wurtzite GaN in P63mc by revPBE+D3 (remark: the highest of several in any direction) => LO phonon at Γ 720 cm⁻¹ [lab value: zone-centre LO phonon 92 meV (approximate)]
pyrophanite (MnTiO$_{3}$) by RPBE (remark: the highest of several in any direction) => LO phonon at Γ 658 cm⁻¹
cadmium chloride (CdCl$_{2}$) in R$\bar{3}$m by PBE+D3 (remark: the highest of several in any direction) => LO phonon at Γ 228 cm⁻¹
gurimite (Ba$_{3}$V$_{2}$O$_{8}$) by HSE06+D3 (remark: the highest of several in any direction) => LO phonon at Γ 973 cm⁻¹
tantalum nitride (Ta$_{3}$N$_{5}$) in Cmcm by RPBE (remark: the highest of several in any direction) => LO phonon at Γ 903 cm⁻¹
pyrochlore La2Hf2O7 in Fd-3m by B3LYP (remark: the highest of several) => LO phonon at Γ 641 cm⁻¹
tetragonal spinel Mn$_{3}$O$_{4}$ by RPBE (remark: the highest of several in any direction) => LO phonon at Γ 612 cm⁻¹
tausonite (SrTiO$_{3}$) by HSE06+D3 (remark: the highest of several) => LO phonon at Γ 816 cm⁻¹
K2SO4 in Pnma by PBE (remark: the highest of several in any direction) => LO phonon at Γ 1139 cm⁻¹
Li$_{3}$NiCoMnO$_{6}$ in C2 by HSE06+D3 (remark: the highest of several in any direction) => LO phonon at Γ 734 cm⁻¹
indium telluride (InTe) in Fm$\bar{3}$m by optB88-vdW (remark: the same as its TO mode, since it is a metal in this method) => LO phonon at Γ 80.4 cm⁻¹
sulvanite Cu$_{3}$VS$_{4}$ by PBE0 (remark: the highest of several) => LO phonon at Γ 477 cm⁻¹
scheelite-type BaMoO$_{4}$ by PBEsol (remark: the highest of several in any direction) => LO phonon at Γ 899 cm⁻¹
CdI2-type ZrSe$_{2}$ by HSE06 (remark: the highest of several in any direction) => LO phonon at Γ 268 cm⁻¹
2H-SnS2 in P-3m1 by r2SCAN (remark: the highest of several in any direction) => LO phonon at Γ 357 cm⁻¹
Cr2O3 in R-3c by HSE06 (remark: the highest of several in any direction) => LO phonon at Γ 754 cm⁻¹
ilmenite NiTiO$_{3}$ in R$\bar{3}$ by PBEsol (remark: the highest of several in any direction) => LO phonon at Γ 677 cm⁻¹
rock-salt EuSe in Fm-3m by rVV10 (remark: the same as its TO mode, since it is a metal in this method) => LO phonon at Γ 140 cm⁻¹ [lab value: zone-centre LO phonon 182 cm⁻¹ (face centered cubic)]
cesium hafnium fluoride (Cs$_{2}$HfF$_{6}$) in P$\bar{3}$m1 by revPBE (remark: the highest of several in any direction) => LO phonon at Γ 489 cm⁻¹
rhombohedral Sb$_{2}$Te$_{3}$ by revPBE (remark: it relaxed far from the starting structure; the highest of several in any direction) => LO phonon at Γ 157 cm⁻¹
Na2Ti3O7 in P21/m by PBEsol (remark: the highest of several in any direction) => LO phonon at Γ 935 cm⁻¹
chalcopyrite ZnSnP2 in I-42d by B3LYP (remark: the highest of several in any direction) => LO phonon at Γ 351 cm⁻¹
wurtzite BeO in P6$_{3}$mc by BLYP (remark: the highest of several in any direction) => LO phonon at Γ 1061 cm⁻¹ [lab value: zone-centre LO phonon 1095 cm⁻¹ (wurtzite (bromellite), A1)]
trigonal Li$_{2}$ZrF$_{6}$ by revPBE+D3 (remark: the highest of several in any direction) => LO phonon at Γ 609 cm⁻¹
YVO4 in I41/amd by BLYP (remark: the highest of several in any direction) => LO phonon at Γ 908 cm⁻¹
Bi2Mo2O9 in P21/c by r2SCAN+D3 (remark: D3 may have made this false; the highest of several in any direction) => LO phonon at Γ 926 cm⁻¹
ZnAl$_{2}$O$_{4}$ spinel in Fd$\bar{3}$m by r2SCAN (remark: the highest of several) => LO phonon at Γ 832 cm⁻¹
monoclinic K$_{3}$YF$_{6}$ by HSE06 (remark: the highest of several in any direction) => LO phonon at Γ 463 cm⁻¹
neodymium zirconium oxide (Nd$_{2}$Zr$_{2}$O$_{7}$) in Fd$\bar{3}$m by PBE (remark: the highest of several) => LO phonon at Γ 639 cm⁻¹
gadolinium orthoferrite (GdFeO3) by RPBE (remark: the highest of several in any direction) => LO phonon at Γ 522 cm⁻¹
Li$_{2}$GeO$_{3}$ in Cmc2$_{1}$ by HSE06+D3 (remark: the highest of several in any direction) => LO phonon at Γ 933 cm⁻¹
perovskite KMgF3 in Pm-3m by r2SCAN+D3 (remark: the highest of several) => LO phonon at Γ 579 cm⁻¹